Computed values

With r2SCAN meta-GGA, we obtain for a neutral In-on-Te antisite in ordered InTe₀.₅S₀.₅ [Pmn2₁] (32-atom cell, from the pure elements) (remark: doubtful: it includes the strain energy of another functional's geometry) an energy of formation of 2.2 eV.
With vdW-DF-C09, we obtain for a neutral Si-on-Ge antisite in ordered Si₀.₅Ge₀.₅ [Pmmn] (32-atom cell, Ge-rich) (remark: doubtful: it includes the strain energy of another functional's geometry) an energy of formation of -0.1 eV.
Calculations on a neutral As-on-Ga antisite (next to 4 P) in Ga₆P₄SbAs [C222] (48-atom cell, from the pure elements) with DFT (PBEsol) yield an energy of formation of 2.2 eV.
Calculations on a neutral S vacancy (next to 2 Au) in LaAuS2 [Pc] (32-atom cell, from the pure elements) with DFT (PBEsol) yield an energy of formation of 2.1 eV.